According to r²SCAN+rVV10, BaZn3Al2 (space group Cmcm) has a volume per atom of 20.2 A^3/atom. At the r²SCAN level, Sr4AuZn3 (space group No. 123) shows a volume per atom of 28.8 A^3/atom.